Computed values

LiH₂N in P4₂/ncm / PBE+D3(BJ) / static dielectric constant κ 6.4
CSi₂ in P3m1 / DFT (PBEsol) / crystallographic density Dx 2.983 g cm⁻³ / average nearest-neighbor distance 1.961 Å / unit cell dimension a 3.190 Å / unit-cell edge length c 8.610 Å / average C-site bond length (4 nearest neighbors) 1.923 Å